Calculated properties

ZnSe in P4/nmm, +3% biaxial strain in the (001) plane, other dimensions held; PBE+D3(BJ); mean nearest-neighbour distance: 2.541 angstrom; d$_{min}$(Zn–first shell): 2.541 angstrom; maximum distance from Zn to its first-shell neighbors: 2.541 angstrom
dicopper oxide (Cu$_2$O) in Pn$\bar{3}$m, no. 224, under +1.5% shear between [001] and [110]; PBE; mean nearest-neighbour distance: 1.865 angstrom; d$_{min}$(O–first shell): 1.865 angstrom; maximum distance from O to its first-shell neighbors: 1.867 angstrom
Ni2AsBr in P-6m2, on the lattice of Ni2PBr; PBEsol; mean nearest-neighbour distance: 2.392 angstrom; average distance from the As site to its 6 nearest neighbors: 2.318 angstrom
Sn4SeSTe2 in P2/m, on the lattice of Pb4SeSTe2; PBEsol; mean nearest-neighbour distance: 3.055 angstrom; average distance from the Sn site to its 6 nearest neighbors: 3.113 angstrom
cobalt monosilicide (CoSi) in Pm$\bar{3}$m, no. 221, constrained to the OsSi lattice; PBEsol; mean nearest-neighbour distance: 2.541 angstrom; average distance from the Co site to its 8 nearest neighbors: 2.541 angstrom
AlGa$_2$P$_3$ in Imm2, no. 44, under +6.75% shear between [001] and [100]; PBE; mean nearest-neighbour distance: 2.352 angstrom; d$_{min}$(Al–first shell): 2.349 angstrom; maximum distance from Al to its first-shell neighbors: 2.417 angstrom
tetranickel nitride (Ni$_4$N) in P$\bar{4}$3m, no. 215, (001)-plane biaxial strain: +2%, cell clamped out of plane; PBEsol; mean nearest-neighbour distance: 1.748 angstrom; d$_{min}$(Ni–first shell): 1.748 angstrom; maximum distance from Ni to its first-shell neighbors: 1.748 angstrom
CuPt-ordered Ga2PAs in R3m, +3% uniaxial strain along [0001], other dimensions held; PBE; mean nearest-neighbour distance: 2.443 angstrom; d$_{min}$(P–first shell): 2.433 angstrom; maximum distance from P to its first-shell neighbors: 2.434 angstrom
RbLiTa2O6 in Fm-3m, on the lattice of CsLiTa2O6; PBEsol; mean nearest-neighbour distance: 2.177 angstrom; average distance from the Rb site to its 12 nearest neighbors: 2.844 angstrom
Li$_4$O$_8$SeTe in Amm2, no. 38, (001)-plane biaxial strain: +3%, cell clamped out of plane; PBEsol; mean nearest-neighbour distance: 1.826 angstrom; d$_{min}$(Se–first shell): 1.669 angstrom; maximum distance from Se to its first-shell neighbors: 1.680 angstrom
In$_3$P$_2$Sb in I$\bar{4}$m2, no. 119, constrained to the In$_3$As$_2$Sb lattice; PBE; mean nearest-neighbour distance: 2.715 angstrom; average distance from the P site to its 4 nearest neighbors: 2.683 angstrom
Si2N2O in Cmc21, +2.4% uniaxial strain along [010], other dimensions held; PBE; mean nearest-neighbour distance: 1.681 angstrom; d$_{min}$(N–first shell): 1.739 angstrom; maximum distance from N to its first-shell neighbors: 1.756 angstrom